## ZnVO₃ in #62, (001) surface plane, 10.1 Å film
DFT-r2SCAN results
net magnetic moment: 0.2 μB/atom

## IrRh₃, thin film exposing the (111) face, about 11 Å thick, with Co for the outermost Ir
DFT-HSE06 results
net magnetic moment: 0.5 μB/atom

## H2CoO2 in P-3m1
r2SCAN+rVV10+SOC results
net magnetic moment: 0.6 μB/atom

## Fe2Pd3Au in P4/mmm
DFT-HSE06 results
net magnetic moment: 1.3 μB/atom

## TiHg, thin film exposing the (101) face, about 14 Å thick, with Ag for the outermost Hg
HSE12 results
net magnetic moment: 0.8 μB/atom

## quaternary Heusler MnRhCoSn, (110) surface plane, 6.4 Å film
DFT-r2SCAN results
net magnetic moment: 1.4 μB/atom

## TmAu₂ in #139
PBEsol+SOC results
net magnetic moment: 0.4 μB/atom

## MnPdO4 in C2/m, sheet, 2 layers
rVV10 results
remark: not the ground state
net magnetic moment: 0.5 μB/atom

## WFePt₂ in #123, (110) surface plane, 7.7 Å film
WC results
net magnetic moment: 0.8 μB/atom

## Hf₃VN₄ in #221
DFT (LDA) results
remark: not the ground state
net magnetic moment: 0.2 μB/atom

## PdNi5 in P-3m1
DFT-PBEsol results
net magnetic moment: 0.6 μB/atom

## Ti2Au3 in I4/mmm
r2SCAN-L results
net magnetic moment: 0.3 μB/atom

## MoBr4 in C2/m
HSE12s results
net magnetic moment: 0.2 μB/atom

## Co₂NiAg in #139, (100) surface plane, 5.4 Å film
DFT-HSE06 results
net magnetic moment: 1.2 μB/atom

## HfVO₄ in #12
DFT-PBEsol results
net magnetic moment: 0.2 μB/atom

## Ce₂Br₅ in #11
DFT-r2SCAN results
net magnetic moment: 0.4 μB/atom